DFT results

LAK on r²SCAN geometries run on low-density amorphous structure of InGaZnO4 at 5.53 grams per cubic centimetre, Zn atom (bonded to 4 O at 1.91 to 2.03 Å), undefected host, quenched structure no. 3 (remark: such values missed their lab check; a learned potential made the glass) finished: quadrupole coupling C_Q of ⁶⁷Zn = -23.2 MHz